monoclinic LiNa₂AgO₂ (C2/c, no. 15) by MACE-MPA-0 (machine-learned potential) (remark: doubtful: the cell and its end members may not have kept one structure) => E_mix (ref. LiAg₃O₂ and LiNa₃O₂, both Ibam) -68.40 meV per atom